First-principles data

Zn7Cu5Mg [Imm2, no. 44]; DFT-r2SCAN; plasma frequency: 5.62 eV; rms Fermi velocity: 8.71 ×10⁵ m/s; resistivity times mean free path: 14.7 ×10⁻¹⁶ Ω m²; lowest plasma frequency: 5.29 eV; highest plasma frequency: 5.94 eV; resistivity times mean free path along best axis: 13.4 ×10⁻¹⁶ Ω m²
LaY2Ir7Cu2 [R-3m]; DFT-r2SCAN; colour CIELAB (L*): 83; colour CIELAB (a*): 2; colour CIELAB (b*): 5; colour CIELAB (C*): 6
Ag2TlSbCl6 [R-3, no. 148], 121Sb nuclear gamma resonance (NGR) spectrum; r²SCAN+rVV10; isomer shift against InSb (Sb): -10.46 mm/s; quadrupole coupling (Sb): 0.01 mm/s; field gradient Vzz (Sb): -0.013 ×10²¹ V/m²; field gradient's asymmetry (Sb): 0.00
In3Ni2Zr3 [P-62m, no. 189]; DFT-r2SCAN; energy of formation: -0.46 eV/atom
Al5Zn12Sr2 [R-3m, no. 166]; DFT-r2SCAN; interband ε2 (0.5 eV): 98; interband ε2 (0.75 eV): 58; interband ε2 (1 eV): 63; interband ε2 (1.25 eV): 58; interband ε2 (1.5 eV): 59; interband ε2 (2 eV): 40
TiCsF4 [P4/nmm, no. 129]; r²SCAN+U shifted to the HSE06 gap; refractive index at 589 nm (across c): 1.53; refractive index at 589 nm (along c): 1.57
Tb2Na3SbTe6 [C2/m, no. 12]; r²SCAN+rVV10; distance to the next valence band: 0.13 eV
Zn3ScY2 [P4/mmm, no. 123]; DFT-r2SCAN; field gradient Vzz (Y): -1.73 ×10²¹ V/m²; field gradient's asymmetry (Y): 0.00; field gradient Vzz (Sc): 0.92 ×10²¹ V/m²; field gradient's asymmetry (Sc): 0.00; quadrupole coupling size (Sc): 4.92 MHz; highest NQR line (Sc): 1.05 MHz
Na(H3PO4)(H2PO4) [P21/c]; DFT-r2SCAN; mean Bader charge (Na): 0.91 e; mean Bader charge (H): 0.68 e; mean Bader charge (P): 3.88 e; mean Bader charge (O): -1.51 e
Pu2SmO6 [P-3m1, no. 164]; DFT-r2SCAN; energy of formation: -3.50 eV/atom
RbK2SnSb3 [Cm]; DFT-HSE06; theoretical band gap: 0.17 eV
Al4Pd4La3 [I-43m, no. 217]; DFT-r2SCAN; interband ε2 (3 eV): 8.5; interband ε2 (5 eV): 7.1
Y2ScGa2 [C2/m]; DFT-r2SCAN; elastic constant (C46): -4.3 GPa
PtBa4SeBr2 [P2/m, no. 10]; r²SCAN+rVV10; states at the Fermi level per eV per atom of its element (Ba 5d): 0.59; states at the Fermi level per eV per atom of its element (Pt 5d): 0.052; states at the Fermi level per eV per atom of its element (Se 4p): 0.041; states at the Fermi level per eV per atom of its element (Br 4p): 0.034
AuAgSe2 [P21/c, no. 14]; DFT-r2SCAN; bulk modulus: 44 GPa
GaPtV4 [Cmc21, no. 36]; DFT-r2SCAN; mean Bader basin volume (V): 11.7 Å³; mean Bader basin volume (Pt): 20.6 Å³; mean Bader basin volume (Ga): 14.9 Å³